Computed values

When D8m Mo5Si3 is calculated with optB88-vdW, the lattice parameter along the a axis is 9.705 Å and the lattice constant c is 4.926 Å. In the lab, Mo5Si3 (I4/mcm) shows a = 9.62 Å (tI32).